First-principles data

At the MACE-MPA-0+D3(BJ) (machine-learned potential) level, Hg2Cd3S2Se3 [R3m, No. 160] shows a Voigt–Reuss–Hill shear modulus of 10.89 GPa, a modulus of elasticity (Hill average) of 30.39 GPa, a C11 of 68.04 GPa, a C12 of 40.58 GPa, a C13 of 36.71 GPa and a C33 of 73.07 GPa.

At the PET-OMAD-S (machine-learned potential) level, La2Ag2SiSn [P3m1, No. 156] shows a Voigt–Reuss–Hill shear modulus of 34.77 GPa, a modulus of elasticity (Hill average) of 90.09 GPa, a C11 of 131.4 GPa, a C12 of 67.92 GPa, a C13 of 50.22 GPa and a C33 of 85.25 GPa.

According to PET-OMat-S (machine-learned potential), Au6Cu5In [P2/m] has a Voigt–Reuss–Hill shear modulus of 18.67 GPa, a modulus of elasticity (Hill average) of 53.38 GPa, a polycrystalline Poisson's ratio ν (Hill average) of 0.430, a longitudinal wave speed cL in a polycrystal of 3.267 km/s, a polycrystalline transverse sound velocity of 1.147 km/s and a Debye temperature ΘD from the average sound velocity of 154.9 K.

According to PET-OMat-S (machine-learned potential), Ba2SrAg6 [P6/mmm] has a Voigt–Reuss–Hill shear modulus of 13.65 GPa, a modulus of elasticity (Hill average) of 35.94 GPa, a C11 of 60.91 GPa, a C12 of 35.67 GPa, a C13 of 22.53 GPa and a C33 of 33.27 GPa.